Simulation summary

* thallium bromide (TlBr) in #194, temperature: 300: PET-OMAD, anharmonic (SCPH), static frequency at 300 K (on a structure that the potential relaxed and DFT didn't) static ω(Γ) of the lowest optical branch at T = 300 K (SCPH, MLIP) 19 cm^-1
* RbScSi in #129, temperature: 300: PET-OMAD, anharmonic (SCPH), static frequency at 300 K, on a structure that the potential relaxed and DFT didn't static ω(Γ) of the lowest optical branch at T = 300 K (SCPH, MLIP) 63 cm^-1
* GaAlSnSb2 in #62, temperature: 300: PET-MAD, anharmonic (SCPH), static frequency at 300 K, on a structure that the potential relaxed and DFT didn't static ω(Γ) of the lowest optical branch at T = 300 K (SCPH, MLIP) 25 cm^-1
* Sr3HfP3H in #221, temperature: 300: PET-OMat, anharmonic (SCPH), static frequency at 300 K, on a structure that the potential relaxed and DFT didn't static ω(Γ) of the lowest optical branch at T = 300 K (SCPH, MLIP) -63 cm^-1
* ordered Ga0.5Al1.5O3 in #146, temperature: 300: PET-OMAD, anharmonic (SCPH), static frequency at 300 K, on a structure that the potential relaxed and DFT didn't static ω(Γ) of the lowest optical branch at T = 300 K (SCPH, MLIP) 209 cm^-1
* Na3AgSe2 in #115, temperature: 300: PET-MAD, anharmonic (SCPH), static frequency at 300 K, on a structure that the potential relaxed and DFT didn't static ω(Γ) of the lowest optical branch at T = 300 K (SCPH, MLIP) 52 cm^-1
* LiCaI3 in #12, temperature: 300: PET-OMAD, anharmonic (SCPH), static frequency at 300 K (on a structure that the potential relaxed and DFT didn't) static ω(Γ) of the lowest optical branch at T = 300 K (SCPH, MLIP) 35 cm^-1
* NaAsTe2 in #166, temperature: 300: PET-OMAD, anharmonic (SCPH), static frequency at 300 K (on a structure that the potential relaxed and DFT didn't) static ω(Γ) of the lowest optical branch at T = 300 K (SCPH, MLIP) 80 cm^-1
* ScGa3O3N2 in #194, temperature: 300: PET-MAD, anharmonic (SCPH), static frequency at 300 K, on a structure that the potential relaxed and DFT didn't static ω(Γ) of the lowest optical branch at T = 300 K (SCPH, MLIP) 53 cm^-1
* CaCuBr3 in #167, temperature: 300: PET-OMAD, anharmonic (SCPH), static frequency at 300 K (on a structure that the potential relaxed and DFT didn't) static ω(Γ) of the lowest optical branch at T = 300 K (SCPH, MLIP) 24 cm^-1
* PbZrF8 in #81, temperature: 300: PET-MAD, anharmonic (SCPH), static frequency at 300 K, on a structure that the potential relaxed and DFT didn't static ω(Γ) of the lowest optical branch at T = 300 K (SCPH, MLIP) 102 cm^-1
* Y2Ti3O9 in #9, temperature: 300: PET-MAD, anharmonic (SCPH), static frequency at 300 K, on a structure that the potential relaxed and DFT didn't static ω(Γ) of the lowest optical branch at T = 300 K (SCPH, MLIP) 51 cm^-1
* Cu3SbS4 in I-42m, temperature: 300: PET-MAD, anharmonic (SCPH), static frequency at 300 K, on a structure that the potential relaxed and DFT didn't static ω(Γ) of the lowest optical branch at T = 300 K (SCPH, MLIP) 73 cm^-1
* Ag2SrCaCl6 in #148, temperature: 300: PET-OMAD, anharmonic (SCPH), static frequency at 300 K (on a structure that the potential relaxed and DFT didn't) static ω(Γ) of the lowest optical branch at T = 300 K (SCPH, MLIP) 30 cm^-1
* PbCdF4 in #123, temperature: 300: PET-OMAD, anharmonic (SCPH), static frequency at 300 K (on a structure that the potential relaxed and DFT didn't) static ω(Γ) of the lowest optical branch at T = 300 K (SCPH, MLIP) 76 cm^-1
* Ba2AgSb in #225, temperature: 300: PET-OMat, anharmonic (SCPH), static frequency at 300 K (on a structure that the potential relaxed and DFT didn't) static ω(Γ) of the lowest optical branch at T = 300 K (SCPH, MLIP) 54 cm^-1
* KCdI3 in #63, temperature: 300: PET-OMAD, anharmonic (SCPH), static frequency at 300 K (on a structure that the potential relaxed and DFT didn't) static ω(Γ) of the lowest optical branch at T = 300 K (SCPH, MLIP) 28 cm^-1
* silver fluoride (AgF) in #225, temperature: 300: PET-MAD, anharmonic (SCPH), static frequency at 300 K (on a structure that the potential relaxed and DFT didn't) static ω(Γ) of the lowest optical branch at T = 300 K (SCPH, MLIP) 167 cm^-1
* Cs2TeI6 in Fm-3m, temperature: 300: PET-OMAD, anharmonic (SCPH), static frequency at 300 K (on a structure that the potential relaxed and DFT didn't) static ω(Γ) of the lowest optical branch at T = 300 K (SCPH, MLIP) 16 cm^-1
* Pd2As in #189, temperature: 300: PET-OMAD, anharmonic (SCPH), static frequency at 300 K, on a structure that the potential relaxed and DFT didn't static ω(Γ) of the lowest optical branch at T = 300 K (SCPH, MLIP) 51 cm^-1
* CuSn3SbTe5 in #160, temperature: 300: PET-OMAD, anharmonic (SCPH), static frequency at 300 K (on a structure that the potential relaxed and DFT didn't) static ω(Γ) of the lowest optical branch at T = 300 K (SCPH, MLIP) 28 cm^-1
* Ag2CaCdI6 in #148, temperature: 300: PET-OMAD, anharmonic (SCPH), static frequency at 300 K (on a structure that the potential relaxed and DFT didn't) static ω(Γ) of the lowest optical branch at T = 300 K (SCPH, MLIP) 30 cm^-1
* SrBePH in #129, temperature: 300: PET-OMat, anharmonic (SCPH), static frequency at 300 K, on a structure that the potential relaxed and DFT didn't static ω(Γ) of the lowest optical branch at T = 300 K (SCPH, MLIP) 102 cm^-1
* MgIn2 in #139, temperature: 300: PET-OMAD, anharmonic (SCPH), static frequency at 300 K (on a structure that the potential relaxed and DFT didn't) static ω(Γ) of the lowest optical branch at T = 300 K (SCPH, MLIP) 46 cm^-1
* Th2HgP2O2 in #137, temperature: 300: PET-OMat, anharmonic (SCPH), static frequency at 300 K, on a structure that the potential relaxed and DFT didn't static ω(Γ) of the lowest optical branch at T = 300 K (SCPH, MLIP) 33 cm^-1
* Na3Bi in Fm-3m, temperature: 300: PET-OMAD, anharmonic (SCPH), static frequency at 300 K (on a structure that the potential relaxed and DFT didn't) static ω(Γ) of the lowest optical branch at T = 300 K (SCPH, MLIP) 74 cm^-1
* SrBiO2Cl in Cmcm, temperature: 300: PET-MAD, anharmonic (SCPH), static frequency at 300 K, on a structure that the potential relaxed and DFT didn't static ω(Γ) of the lowest optical branch at T = 300 K (SCPH, MLIP) 79 cm^-1
* RbNbCl6 in #148, temperature: 300: PET-OMAD, anharmonic (SCPH), static frequency at 300 K (on a structure that the potential relaxed and DFT didn't) static ω(Γ) of the lowest optical branch at T = 300 K (SCPH, MLIP) 23 cm^-1
* AgAuO2 in #14, temperature: 300: PET-MAD, anharmonic (SCPH), static frequency at 300 K, on a structure that the potential relaxed and DFT didn't static ω(Γ) of the lowest optical branch at T = 300 K (SCPH, MLIP) 36 cm^-1
* Th2SnPo in #166, temperature: 300: PET-MAD, anharmonic (SCPH), static frequency at 300 K, on a structure that the potential relaxed and DFT didn't static ω(Γ) of the lowest optical branch at T = 300 K (SCPH, MLIP) 84 cm^-1
* cesium germanium iodide (CsGeI3) in #221, temperature: 300: PET-OMAD, anharmonic (SCPH), static frequency at 300 K (on a structure that the potential relaxed and DFT didn't) static ω(Γ) of the lowest optical branch at T = 300 K (SCPH, MLIP) -8 cm^-1
* AgCaBr3 in R3c, temperature: 300: PET-OMAD, anharmonic (SCPH), static frequency at 300 K (on a structure that the potential relaxed and DFT didn't) static ω(Γ) of the lowest optical branch at T = 300 K (SCPH, MLIP) 37 cm^-1